DFT results

Calculations on HgSnN2(11-20) (P3m1) (film thickness 5.3 Å) with PBEsol yield a calculated smallest direct gap of 0.561 eV.